Simulation summary

[RPBE//rev-vdW-DF2] CH3C(CH2)NH2 adsorbed on Ni-terminated δ-Ni2Si(100) (axes b < a < c) (remark: the same calculation in rev-vdW-DF2 missed its lab check): ΔE_ads (negative for stable adsorption) = -0.83 eV, formation energy referenced to gas-phase CH4, NH3 and H2 = 2.82 eV
[RPBE-D3//r²SCAN+rVV10] ZnEt2 adsorbed on amorphous InGaZnO4 with 6.9 OH per nm², intact molecule, surface coverage 0.43 nm^-2 (remark: not checked against measurements; one small patch, and a learned potential made the glass; the surface is metastable, as it has a lower form): binding energy to the surface (negative if bound) = -1.01 eV